Computed values

amorphous InGaZnO4 (cooled at 3 K/ps), Zn atom (neighbours O at 1.90, 1.94, 1.98 and 2.06 Å; nearest metal Ga at 2.74 Å; 2.34 Å from the defect) at interstitial H (charge +1; as a hydroxyl; nearest metals Zn at 2.3 Å, Zn at 2.4 Å, Zn at 2.5 Å, Ga at 2.6 Å and In at 2.9 Å)
functional: LAK ΔSCF on r2SCAN geometries
remark: not checked against measurements; a learned potential made the glass; includes a lasting rearrangement of the glass; without the cell's charged background, about 0.2 eV higher per unit of positive charge
Zn 2p core-level binding energy shift relative to the Zn average in the defect-free film: 0.43 eV

Mn on the Ni site at the (111) twin boundary in MnP-type NiSi, with 0.88 solute atoms per square nanometre
functional: PBEsol + Landauer transport
remark: the same calculation in r2SCAN missed its lab check on pure metals' clean boundaries; what a magnetic solute adds depends strongly on the functional; may not be converged
additional specific resistance due to the solute: 0.1 fΩ m²
areal resistance: 1.58 fΩ m²
electron reflection coefficient R (mean): 49.5 %
areal Landauer conductance: 0.3140 ×10¹⁵ S/m²

monoclinic O2Zr [P2_1/c, no. 14], Ge(Zr)-O(i) pair, charge state +1, total spin 1/2, approximate point group C1
functional: DD-PBE0 on HSE06 geometries
total net spin on germanium atoms: 0.00 electrons
total net spin on oxygen atoms: 1.01 electrons
total net spin on zirconium atoms: -0.01 electrons

amorphous In-Ga-Zn-O (In:Ga:Zn = 4:2:3), O atom (bonded to 1 In, 2 Ga and 1 Zn; 2.67 Å from the defect) at an O vacancy (charge 0; the missing O was bonded to 1 In, 1 Ga and 2 Zn; nearest metals Ga at 1.5 Å, Zn at 1.7 Å, Zn at 2.1 Å, In at 2.4 Å and Zn at 3.4 Å)
functional: r2SCAN
remark: not checked against measurements; a learned potential made the glass; with the core hole its sign may differ
initial-state oxygen 1s core-electron binding energy minus its mean value in the film without defects: 0.10 eV
initial-state O 1s core-level shift (CLS) from the same atom's binding energy in the pristine structure: 0.09 eV

interfacial F in the Ru(0001)/Ti(0001) coincidence cell, one solute per 1.01 nm² of interface, lattice-matched at 16:13 surface cells with a 13.9° twist, mismatch strain of 2.2% and 2.2% taken up by Ti
functional: r2SCAN
remark: not checked against measurements; an idealized interface, with no sites tried inside the Ti; a lower structure may exist; a lower, rearranged form isn't counted
impurity segregation energy from substitutional solution in bulk ruthenium, energetically most favourable site (negative if bound): -5.47 eV

amorphous In-Ga-Zn oxide (In:Ga:Zn = 2:1:1), O atom (bonded to 1 In, 1 Ga and 1 Zn at 1.81 to 2.05 Å), defect-free, quenched sample 8
functional: r2SCAN with semicore states
remark: such values missed their lab check; a learned potential made the glass
¹⁷O C_Q: 4.50 MHz

electron-impact dissociative ionization of gaseous Nb(vinyl)F4 into neutral NbF4 and C2H3⁺, with 2 electrons leaving
functional: CCSD(T)//ωB97X-D3(BJ)
remark: not checked against measurements
thermochemical onset at 0 K: 11.39 eV

gaseous c-C4H8, name: cyclobutane
functional: G0W0@ωB97X-D3(BJ)//ωB97X-D3(BJ)
binding energy of occupied level 7, counted from the highest, with levels of like energy grouped: 18.6 eV